Simulation summary

Crystal & Case & Method & Remark & Average distance from Be to its nearest neighbors [Å] & Magnitude of the Be off-centring from the lattice site [Å] & Average distance from the original host atom to its nearest neighbors before substitution [Å] \\
\hline
Be-substituted GaP (F-43m, Ga-site dopant fraction 6.25%, dopant concentration 1.5×10²¹ cm⁻³) & neutral dopants in a periodic supercell, lattice constants fixed at the undoped r2SCAN values, -43m site symmetry & DFT-r2SCAN & not checked against measurements & 2.220 & 0.00 & 2.361 \\